vdW-DF2 gives Co3Al2Ge (space group Cmmm, #65) (keeping the Co3Ga2Ge lattice) a net moment of 0.3 μB per atom.